Formula  Method  Largest longitudinal piezoelectric stress coefficient e [C/m²]  Largest longitudinal piezoelectric strain coefficient d [pC/N]  Largest longitudinal piezoelectric voltage coefficient g [mV m/N]  Largest piezoelectric shear coefficient of any cut [pC/N]  Hydrostatic piezoelectric coefficient [pC/N]  Largest coupling k² of a plate's longitudinal thickness vibration [%]
cristobalite-type boron phosphate  DFT (r2SCAN)  0.27  1.8  41.9  5.5  0.0  0.9